{"formula": "cubic KOs₂O₆ (potassium osmium oxide)", "sg": "Fd3̄m", "xc": "PBE", "spin magnetic moment of Os [μB]": 0.00}